DFT results

Task: estimate the vdW-DF-cx result for B1 hafnium mononitride.
Answer: density of states within about 0.2 eV of the Fermi level 0.297 states/eV per atom and mean Fermi velocity 11.18 10⁵ m/s